First-principles data

Task: estimate the DFT (r2SCAN) result for ScAl6BN8 (P3m1).
Answer: calculated band gap 3.17 eV